| crystal | space group | case | theory | remark | result |
|---|---|---|---|---|---|
| CaGa2Te4 | No. 66 | - | DD-r²SCANH with spin-orbit coupling | - | theoretical band gap Eg 1.03 eV |
| Bi2MgTe4 | R-3m | (0001) surface | r²SCAN | - | surface energy 0.04 J/m2 |
| PrNiZn | P-62m | - | r²SCAN | - | shear modulus of elasticity 29 GPa; E 77 GPa |
| Cu2Ga2Se3S | No. 5 | - | r²SCAN | - | shear modulus of elasticity 34 GPa; E 88 GPa |
| Ba2TeO5 | No. 15 | - | r²SCAN+rVV10 | - | magnetic moment per atom 0.00 μB/atom |
| BeZnSn2As4 | No. 121 | - | r²SCAN+rVV10 | - | lattice thermal conductivity along the a axis at 300 K from the Boltzmann transport equation with r2SCAN 21.88 W m⁻¹ K⁻¹; component of the lattice thermal conductivity tensor along b at 300 K (DFT-r2SCAN, BTE) 21.88 W m⁻¹ K⁻¹; lattice thermal conductivity κL in the c direction at 300 K from the phonon BTE with the r2SCAN functional 17.68 W m⁻¹ K⁻¹; cutoff MFP giving half of the total lattice thermal conductivity at 300 K by the BTE with the r2SCAN meta-GGA 216.5 nm; average lattice thermal conductivity κL at 300 K without isotope scattering (Boltzmann transport equation, r2SCAN) 21.58 W m⁻¹ K⁻¹; four-phonon scattering fraction for heat-carrying modes at 300 K from the Boltzmann transport equation with r2SCAN 10.0 % |
| YMo16O44 | No. 1 | - | r²SCAN+U | - | theoretical minimum direct energy gap 0.95 eV |
| NdHBr2 | No. 194 | - | G₀W₀@r²SCAN | 4f levels left out | theoretical minimum direct G0W0 band gap without excitonic effects 5.72 eV |
| TmTaC2 | No. 166 | - | r²SCAN | - | compression modulus 232 GPa |
| ordered MgTe0.5Se0.5 | No. 160 | - | r²SCAN+rVV10 | - | theoretical Kane energy EP of the lowest direct interband transition 1.70 eV |
| ThGeO4 | I41/amd | - | AMSET without the carriers' screening of phonons (r²SCAN's bands fitted to HSE06's, with spin-orbit coupling) | - | n-type carrier mobility at 900 K computed with AMSET 6 cm²/Vs; peak n-type thermoelectric power factor S²σ at 900 K from AMSET 2.0 μW/(cm K²); AMSET thermopower at n = 10¹⁹ cm⁻³ and T = 900 K -333 μV K⁻¹; peak n-type ZT at 900 K with an assumed lattice thermal conductivity 0.15; μe (AMSET, 900 K, second-best axis) 5 cm²/Vs; Fröhlich scattering rate for electrons in the pristine material at 900 K 573.7 per ps |
| CdBeTe2 | No. 122 | - | r²SCAN | - | compression modulus 49 GPa |
| InRuO4 | No. 14 | - | r²SCAN with the gap of HSE06, with independent particles | - | film k at 365 nm 1.18; index of refraction of the film at 365 nm 2.87 |
| Sr5Al5Si | P-6m2 | (20-21) surface | r²SCAN | - | surface energy 0.75 J/m2 |
| Mg3CuGa3 | No. 12 | - | r²SCAN, from the Fermi surface | - | mean free-carrier plasma frequency ωpl 5.62 eV |
| tetragonal perovskite lead titanium oxide | - | - | BSE on r²SCAN | - | O K-edge XLD 0.66 Mb; energy of the first O K-edge peak below the conduction band minimum (BSE) 0.2 eV |
| MgB4 | Pnma | - | LDA | - | compression modulus 170 GPa |
| Ho2Pt5Si2 | No. 123 | - | r²SCAN | - | D_calc 14.83 g/cc; energy relative to the most stable decomposition products 18 meV atom⁻¹; DOS at the Fermi level 0.40 per eV per atom |
| Ca2InTaO6 | No. 146 | (01-12) surface | r²SCAN | may be polar | surface energy 1.41 J/m2 |
| HfMo2 | No. 227 | - | r²SCAN | - | shear modulus of elasticity 71 GPa; E 191 GPa |
| ScTaC | No. 59 | - | linear response in r²SCAN | - | λ 0.25 |
| Cu3TaTe3S | No. 160 | - | r²SCAN+rVV10 | - | D_calc 6.70 g/cc; energy relative to the most stable decomposition products 18 meV atom⁻¹; cohesive energy of the solid 4.31 eV/atom |
| Ba2Cu2ZrS5 | No. 12 | - | r²SCAN | - | average volume per atom 22.3 Å³/atom |
| yttrium platinum bismuthide | No. 216 | (1 1 0) surface | r²SCAN+rVV10 | - | surface energy 1.31 J/m2 |
| CuGePSe | R3m | - | r²SCAN | - | E_form -0.20 eV/atom |
| Hg3ZrSe2Cl6 | No. 14 | - | a photodiode's simulation (drift-diffusion, with HSE06's gap and AMSET on r²SCAN's bands) | - | photodiode 3 dB bandwidth 0.82 GHz; bandwidth-efficiency product 0.82 GHz; saturation photocurrent density 109.9 A/cm²; QE (λ = 266 nm) 100 % |
| Ti5FeSb2 | No. 140 | - | r²SCAN | - | E_form -0.44 eV/atom |
| La2GeAs | No. 63 | (1 0 1) surface | r²SCAN | - | surface energy 0.71 J/m2 |
| BaMg4Si3 | No. 123 | - | Meep, on r²SCAN | - | WGP extinction ratio at 365 nm 38.0 dB; pass-axis transmittance of the wire grid at 365 nm 65 % |
| HoPt | No. 63 | - | r²SCAN | - | D_calc 13.86 g/cc; energy relative to the most stable decomposition products 10 meV atom⁻¹; DOS at the Fermi level 0.62 per eV per atom |
| Zr2Se | No. 194 | - | r²SCAN | - | shear modulus of elasticity 56 GPa; E 144 GPa |
| Cu2InBS4 | I-4 | - | AMSET without the carriers' screening of phonons (r²SCAN's bands fitted to HSE06's, with spin-orbit coupling) | - | n-type carrier mobility at 900 K computed with AMSET 52 cm²/Vs; peak n-type thermoelectric power factor S²σ at 900 K from AMSET 6.0 μW/(cm K²); AMSET thermopower at n = 10¹⁹ cm⁻³ and T = 900 K -267 μV K⁻¹; peak n-type ZT at 900 K with an assumed lattice thermal conductivity 0.43; μe (AMSET, 900 K, second-best axis) 53 cm²/Vs; Fröhlich scattering rate for electrons in the pristine material at 900 K 95.3 per ps |